Computed values

r2SCAN on HSE06 geometries run on hexagonal La2O3 (P-3m1), nearest-neighbor Y_La–Al_La pair, charge -1, spin 1/2, about Cs symmetry, nucleus: La with 7 O at 2.41 to 2.94 Å, 3.64 Å from the atom with the most spin, mean of 2 alike (remark: the isotropic part lacks core polarization) finished: A_iso(¹³⁹La) = 21.1 MHz, anisotropic HF constant b of ¹³⁹La (defined by A∥ = a + 2b) = 7.84 MHz